DFT results

## tetragonal MnZr5Sb2 (I4/mcm, No. 140)
r²SCAN results
energy gain of noncollinear order over the lowest collinear state: 0.0 meV per magnetic atom
non-collinear energy gain ΔE at fixed cell and atomic positions: 0.0 meV per magnetic atom
noncoplanar energy gain ΔE vs. the lowest collinear or coplanar spin arrangement: 0.0 meV per magnetic atom
energy gain of the lowest magnetic state found (collinear or noncollinear) over the trial's own order: 0.0 meV per magnetic atom
m_net per magnetic atom (spins free to rotate): 0.00 Bohr magnetons
magnetization allowing for noncollinear spins: 0.00 T